Relaxed structures from a DFT study of Lu on Hf's site next to interstitial F in HfO2 (P21/c)

They can include metastable forms, forms that only their symmetry keeps from distorting, and reference structures, such as a clean host or a free molecule. Many lattices were held, and may come from another functional. Learned potentials proposed many of the starting structures, and made any amorphous part.

A supercell with the defect (1 F, 47 Hf, 1 Lu and 96 O atoms, charge -2), relaxed in r2SCAN:
145
Lattice="-4.2489 10.3633 -5.2169 4.2489 10.3633 5.2169 11.0918 -5.1816 -5.2374" pbc="T T T"
Hf 7.75 5.395 -8.924
O 6.177 6.505 -7.942
O 6.662 3.838 -7.731
O 6.644 9.029 -7.716
O 8.51 0.916 -7.025
O 3.377 6.048 -7.022
O 8.492 6.051 -7.036
O 8.475 11.245 -7.034
Hf 5.084 4.957 -6.759
Hf 5.081 10.15 -6.732
Hf 7.33 2.388 -6.32
Hf 2.176 7.543 -6.32
Hf 7.306 7.551 -6.317
O 3.915 3.452 -6.042
O 9.033 3.499 -6.016
O 3.913 8.623 -6.047
O 9 8.644 -6.05
O -1.214 8.664 -6.016
O 8.989 -1.691 -5.937
O 5.759 1.267 -5.355
O 0.62 6.406 -5.353
O 0.614 11.621 -5.362
O 10.857 11.653 -5.382
O 10.84 -3.917 -5.336
O 10.853 1.278 -5.322
O 5.73 6.43 -5.345
O 10.825 6.429 -5.31
O 5.729 11.624 -5.33
O 6.228 3.93 -5.12
O 1.103 9.087 -5.11
O 6.223 9.102 -5.122
O 8.062 1.731 -4.412
O 2.927 6.898 -4.418
O 8.033 6.904 -4.419
O -2.177 12.078 -4.418
O 2.898 12.088 -4.412
O 8.069 12.077 -4.436
Hf 4.655 2.803 -4.159
Hf 4.658 7.979 -4.15
Hf 9.783 13.165 -4.157
Hf 9.757 -2.378 -4.114
Hf 9.783 2.831 -4.139
Hf -0.465 7.973 -4.135
Hf 9.779 7.976 -4.149
Hf -0.445 13.179 -4.133
Hf 4.596 13.177 -4.071
Hf 6.877 0.222 -3.705
Hf 11.983 0.225 -3.695
Hf 1.749 5.388 -3.72
Hf 6.87 5.396 -3.705
Hf 11.998 5.435 -3.731
Hf 12.025 10.548 -3.722
Hf 1.749 10.556 -3.69
Hf 6.893 10.57 -3.718
Hf 6.85 15.748 -3.695
O 3.582 14.931 -3.635
O 3.505 9.498 -3.472
O 8.587 -0.863 -3.403
O 3.472 4.301 -3.434
O 8.588 4.318 -3.411
O -1.649 9.466 -3.405
O 8.599 9.479 -3.421
O 8.602 14.675 -3.435
O 0.149 11.679 -2.785
O 10.454 11.68 -2.764
O 5.308 1.34 -2.747
O 10.406 1.342 -2.721
O 0.178 6.489 -2.727
O 5.296 6.503 -2.741
O 10.417 6.513 -2.715
O 5.385 11.637 -2.749
O 5.322 16.917 -2.726
O 0.665 14.307 -2.578
O 5.788 -1.315 -2.497
O 5.788 3.843 -2.522
O 0.677 3.867 -2.48
O 10.905 3.855 -2.508
O 0.658 8.988 -2.511
O 5.799 9.009 -2.523
O 10.908 9.017 -2.489
O 5.849 14.236 -2.511
F 3.639 13.151 -2.117
O 2.518 16.496 -1.899
O 2.513 0.893 -1.816
O 7.604 0.855 -1.8
O 2.495 6.035 -1.822
O 7.602 6.04 -1.792
O 12.739 6.071 -1.811
O 2.411 10.999 -1.777
O 7.657 11.247 -1.82
Hf 4.147 15.279 -1.552
Hf 4.219 -0.211 -1.529
Hf -0.898 4.961 -1.454
Hf 4.221 4.961 -1.544
Hf 9.329 4.954 -1.51
Hf 9.353 10.15 -1.545
Hf -0.849 10.183 -1.515
Hf 4.205 10.152 -1.544
Hf -0.892 15.332 -1.525
Hf 1.324 2.372 -1.077
Hf 6.436 2.374 -1.103
Hf 11.534 2.386 -1.087
Hf 1.332 7.548 -1.094
Hf 6.442 7.579 -1.11
Hf 11.55 7.556 -1.079
Hf 6.422 12.731 -1.113
Lu 1.442 12.825 -1.106
Hf 1.324 17.924 -1.113
O 8.171 3.417 -0.829
O 3.037 3.472 -0.808
O 13.267 3.473 -0.821
O 3.084 8.571 -0.841
O 8.175 8.648 -0.835
O 2.827 14.382 -0.338
O 4.87 6.435 -0.14
O 9.977 6.444 -0.116
O 4.853 11.629 -0.122
O 0.242 3.926 0.136
O 5.366 3.924 0.07
O 10.468 3.92 0.106
O 0.277 9.108 0.112
O 5.35 9.127 0.098
O 10.468 9.115 0.117
O 5.371 14.246 0.099
O 0.142 14.343 0.144
O 0.249 19.483 0.11
O 2.078 6.891 0.801
O 12.294 6.894 0.815
O 7.13 7.025 0.79
O 2.153 12.052 0.844
O 7.191 12.075 0.779
O 2.088 17.23 0.779
Hf 3.788 8 1.076
Hf 8.892 8.002 1.084
Hf 3.766 13.247 1.135
Hf 6.005 5.44 1.462
Hf 5.991 10.6 1.509
O 2.575 4.288 1.811
O 2.61 9.484 1.807
O 7.727 9.522 1.792
O 2.512 14.555 2.065
O 4.416 6.553 2.478
O 4.45 11.709 2.523
O 4.935 9.053 2.715
Hf 3.358 10.156 3.697
